Calculated properties

At the r²SCAN+rVV10//rev-vdW-DF2 level, the Pt(CH2CHCH2)2 + O → Pt(CH2CHCH2)(CH2CCH2) + OH reaction with all species adsorbed on Pt(111) (remark: the same calculation in rev-vdW-DF2 missed its lab check) shows a reaction barrier referenced to the separately adsorbed reactants of 1.37 eV.
According to HISS, silicon dangling bond with two Si neighbors and one O neighbor, near the interface between Si(001) and HfSiO4 (0.6 Å into the Si from interface 2, the lower (001) face of Si against HfSiO4, total charge -1, reaction: Si-H + H in a bond of the channel → bare Si + H2) (remark: one path at one site in one model; the bonds that change differ from those named; the same calculation in HSE06 missed its lab check) has a barrier for the forward reaction of 1.50 eV, a reverse activation energy of 0.60 eV and an energy difference between final and initial states, E_f − E_i of 0.90 eV.
At the B3LYP-D4/C-PCM level, TS3 (aqueous W–O cleavage by H2PO4⁻, WO2(OH)-OWO2OH cluster model of WO3) (3 further explicit waters, etchant at 1 mol/L, a path on which the metal first binds the new group; at this point: W-O breaks) shows a W–O(leaving group) distance of 2.877 Å and an imaginary frequency (absolute value) of 59 cm-1.
At the DFT-r2SCAN level, an In atom (bonded to 6 O; 3.96 Å from the defect) at an O vacancy (charge +2; the missing O was bonded to 2 In and 2 Ga; nearest metals Ga at 2.4 Å, In at 2.5 Å, Ga at 2.6 Å, In at 2.9 Å and In at 3.6 Å) in amorphous 2:3:1 indium-gallium-zinc oxide (remark: not checked against measurements; a learned potential made the glass; without the cell's charged background, about 0.2 eV higher per unit of positive charge; with the core hole its sign may differ) shows an initial-state In 1s core-level binding energy shift relative to the In average in the defect-free film of 0.05 eV and an In 1s binding energy shift in the initial-state approximation, relative to the same atom without the defect of 0.13 eV.
At the r²SCAN+rVV10 level, the reaction Ge-Se + H2O → Ge-OH + H-Se of one molecule with one Ge-Se bond in amorphous-phase GeSe (at one 2.4 Å bond picked for a low product, with the attacked Ge bonded to 4 Se, and the leaving Se to 2 Ge at an angle of 94° to the bond, with the molecule beside it, before it reacts) (remark: a learned potential made the glass) shows a net charge on the attacked Ge by Bader partitioning of 0.97 e, a Bader charge on the leaving Se atom of -0.50 e, a Bader charge on the O atom of the molecule of -1.29 e and a QTAIM charge of the transferred H atom of 0.62 e.
At the DFT-r2SCAN level, an O vacancy (charge +2) in amorphous In-Ga-Zn oxide (In:Ga:Zn = 2:1:1) (remark: not checked against measurements; a learned potential made the glass; without the cell's charged background, about 0.2 eV higher per unit of positive charge; with the core hole its sign may differ; some sites aren't minima in HSE06; some sites include a lasting rearrangement of the glass) shows an initial-state O 1s binding energy shift (averaged over O atoms within 4 Å of the defect, relative to the same atoms in the defect-free structure, mean of 34 sites) of 0.17 eV, an initial-state O 1s core-electron binding energy shift (ΔCEBE) from the same atoms in the defect-free host, averaged over O within 4 Å of the defect, minimum of 34 sites sampled of -0.26 eV and a highest of 34 per-site averages of the initial-state O 1s XPS binding energy shift for oxygen within 4 Å of the defect, with respect to the same atoms in its absence of 0.47 eV.
According to r²SCAN+rVV10, the reaction O-Zr(OMe)3* + H2O → O-Zr(OH)(OMe)2* + MeOH (co-reactant's ligand exchange; following O-H* + Zr(OMe)4 → O-Zr(OMe)3* + MeOH; the grafted Zr is bonded to two O of the surface) on hydroxylated monoclinic ZrO2(-111), with 4.5 bridging OH per nm² (1.33 nm² cell) (remark: charges from the smooth valence density) has a transition-state Bader charge of the reacting zirconium atom of 2.62 e and a transition-state Bader charge of the reacting hydrogen atom of 0.65 e.
According to r²SCAN+rVV10//rev-vdW-DF2, the reaction Rh(C2H4)2(acac)* → Rh(C2H4)2* + acac* on Rh(211) precovered with 11.2 H per nm² (1.78 nm² cell, acac: acetylacetonate) (remark: the same calculation in rev-vdW-DF2 missed its lab check on clean surfaces' barriers; the slab's lower magnetic state isn't used) has a forward barrier E_a,fwd, referenced to the adsorbed reactant of 0.56 eV, a transition-state level on the energy profile, with the gas-phase reactant as zero of -2.13 eV and a coverage-induced shift of the transition-state energy from its clean-surface value, both relative to the gas phase of 0.72 eV.
At the DD-PBE0 on HSE06 geometries level, Ni replacing Ti (Ni_Ti) in anatase titanium dioxide (I41/amd, #141) (charge -1, spin 1/2, about D2d symmetry, nucleus: Ti with 6 O at 1.93 to 2.03 Å, 2.99 Å from the atom with the most spin, mean of 4 alike) (remark: not checked against measurements) shows an e²qQ/h of ⁴⁷Ti of -4.64 MHz.
According to HSE06 on r²SCAN geometries, an In atom (bonded to 6 O at 2.04 to 2.32 Å) in amorphous In-Ga-Zn oxide (In:Ga:Zn = 3:2:1) (defect-free, quenched sample 8) (remark: such values missed their lab check, which had only other elements; a learned potential made the glass) has a C_Q(¹¹⁵In) of -298 MHz.
According to rev-vdW-DF2//r²SCAN+rVV10, the etch step (*N)3Si(NH2) + HCl(g) → (*N)2SiCl(NH2) + *NH (HCl breaking the Si-N back bond) on β-Si3N4(10-10) surface with 4.5 NH2 groups and 4.5 NH groups per nm² (1.32 nm² cell) (remark: not checked against measurements; a proton is already shared or passed in the adsorbed state) has an E_ads = E(surface + reactant) − E(surface) − E(reactant) of -1.47 eV.
According to HSE06 on r²SCAN geometries, an In atom (bonded to 6 O at 2.09 to 2.26 Å) in amorphous In-Zn oxide (In:Zn = 5:1) (defect-free, quenched sample 3) (remark: such values missed their lab check, which had only other elements; a learned potential made the glass) has a C_Q(¹¹⁵In) of -238 MHz.
At the PBEsol + harmonic transition-state theory on rescaled RPBE geometries and vibrations level, F migration by the interstitial mechanism in Co (P63/mmc) (ferromagnetic, under 1 bar each of HF and H2, as if the solution stayed dilute and no compound formed) (remark: not checked against measurements) shows a log10 permeability in atoms/(m·s) at 100 °C of -51.7, a log10 permeability in atoms/(m·s) at 400 °C of -20.7 and a log10 permeability in atoms/(m·s) at 800 °C of -6.2.
At the LC-ωPBE-D3(BJ)/SMD//B3LYP-D4 level, the breaking of the In-O bond in a cluster model of In2O3, In(OH)2(H2O)-OIn(OH)2(H2O), on reaction with H2PO4⁻ in the aqueous phase (3 further explicit waters, etchant at 1 mol/L, a path on which the metal first binds the new group) (remark: this method missed its lab check; the metal has fewer neighbors than in many solids, so may react far more easily than its film; the metal may hold too few waters; ωB97M-V's barriers on metals are below measured ones; forms with a further bridge, which can be much lower, were left out) shows a log10 k (Eyring, per bond, k in s⁻¹, 25 °C, 1 M etchant) of 5.2.
According to DFT-r2SCAN, an In atom (neighbours O at 2.01, 2.06, 2.09, 2.27 and 2.54 Å; nearest metal Ga at 3.30 Å; 3.92 Å from the defect) at an O vacancy with one H 3.2 Å away (charge 0; as H on metal; the missing O was bonded to 1 In and 2 Ga; the metals nearest to the vacant site are In at 1.6 Å, Ga at 2.0 Å, Ga at 2.7 Å, Ga at 3.5 Å and In at 3.7 Å) in In-Ga-O in the amorphous phase (In:Ga at. ratio 1:1) (remark: a learned potential made the glass; this form is never the stable one in HSE06) has a spin-up minus spin-down s-electron count in the atomic PAW sphere of 0.002 electrons, a spin-up minus spin-down p occupancy of the atom's PAW sphere of 0.001 electrons and a d contribution to the atomic spin moment inside the PAW sphere of 0.001 electrons.
According to r²SCAN+rVV10, cadmium-doped wurtzite ZnO (25% of cation sites) ((0001) film at -1% biaxial strain, one quasi-random Zn36Cd12O48 cell, uniform polarization reversal through the layered hexagonal structure) (remark: this method missed its lab check; real films switch at far lower fields) has a forward intrinsic coercive field (maximum-slope estimate from the switching path) of 44.5 MV/cm and a backward-switching intrinsic E_c, from the steepest gradient of the energy–polarization path of 42.0 MV/cm.
According to PBEsol on HSE06 geometries, Al replacing Ga paired with Mn replacing Ga (Al_Ga–Mn_Ga) in wurtzite gallium nitride (charge +1, spin 3/2, about C1 symmetry, nucleus: Mn with 4 N at 1.87 to 1.93 Å, part of the defect and with the most spin) (remark: not checked against measurements; the sign means little, as η is near 1) has a ⁵⁵Mn quadrupole coupling constant C_Q of 66.8 MHz.
At the optB88-vdW on rev-vdW-DF2 geometries level, an ordered monolayer of the carboxylic acid C12H22O2 (R-COOH → RCOO* + H*, R = undec-10-enyl, H* on a surface anion) on Al2O3(0001) (α phase, clean surface) (3.41 molecules per nm², 2 per cell) (remark: this kind of calculation missed its lab check; such changes were mostly too negative) shows a work function shift ΔΦ on coating (vacuum-level step, excluding band bending) of -0.63 eV.
At the B3LYP-D4/C-PCM level, the first transition state in the aqueous oxidation of the Si-H bond of Si(SiH3)(OH)2-H (a cluster model of silicon) by H2O2 with NH3 (3 further explicit waters, etchant at 1 mol/L, its parts already together, multistep oxidation; at this point: Si-O forms) shows a Si–H(leaving group) distance of 1.506 Å, an imaginary frequency (absolute value) of 100 cm-1, a r(Si–O, forming) of 2.340 Å and an angle between the incoming and leaving groups at the reaction center of 176 degrees.
According to PBEsol on r²SCAN+rVV10 geometries, perovskite-type SrZrO3 in which lanthanum replaces 1 of the strontium atoms and nitrogen replaces 1 of the oxygen atoms in 8 formula units (lowest arrangement found, stress-free, space group Pm, pseudocubic axes a ≤ b ≤ c) (remark: not checked against measurements) has an avg. Sr Born effective charge (BEC, aa component) of 2.51 e, a mean Born effective charge Z*_bb of Sr of 2.57 e, a mean Born effective charge Z*_cc of Sr of 2.47 e, an avg. La Born effective charge (BEC, aa component) of 4.30 e, a mean Born effective charge Z*_bb of La of 3.88 e and a mean Born effective charge Z*_cc of La of 3.52 e.
At the DFT-HSE06 level, Cr replacing Ga (Cr_Ga) in CuAu-I ordered In0.5Ga0.5As (net spin 3 μB at charge 0 and 4 μB at charge -1) (remark: such values missed their lab check) shows a FWHM at 0 K of the luminescence from hole capture by a centre of charge -1 of 0.10 eV.
According to DFT-r2SCAN, positive (interstitial-type) Frank partial with an Hf interstitial in silicon (Si) (Fd-3m, #227) (Burgers vector 1/3⟨111⟩, line along ⟨110⟩, fault plane (111), core structure: 5/7 ring, with every atom fourfold, one defect per 15.4 Å of line) has a shortest interatomic distance to Hf at the core in charge state 0 of 2.56 Å, a q_Löwdin(Hf) at the dislocation core, defect charge q = 0 of 0.45 e, a lowest-energy site to core center distance (q = 0) of 1.9 Å and a percentage excess in Voronoi volume, in the pristine core, at its preferred site in charge state 0 of 1.2 %.
According to r²SCAN-D4//ωB97X-D3(BJ), an intermediate of the gas-phase ligand exchange Mo(CH3)2Cl2 + Al(CH3)3 → Mo(CH3)3Cl + Al(CH3)2Cl (triplet, with both the old and the new bonds) (remark: not checked against measurements) has an enthalpy relative to the separated reactants at 298 K of -75.5 kJ mol⁻¹.
At the DD-PBE0 on HSE06 geometries level, La on Zr's site next to W on Hf's site in HfZrO4 (Pc) (polar orthorhombic phase, Hf and Zr in alternate (001) planes, charge -1, spin 1, about C1 symmetry, nucleus: Hf with 7 O at 2.05 to 2.24 Å, 3.5 Å from the atom with the most spin) (remark: hardly checked against measurements for such a metal; the isotropic part lacks core polarization) shows an isotropic hyperfine coupling constant of ¹⁷⁷Hf of 5.77 MHz and a ¹⁷⁷Hf anisotropic hyperfine parameter b (A∥ = a + 2b) of 0.32 MHz.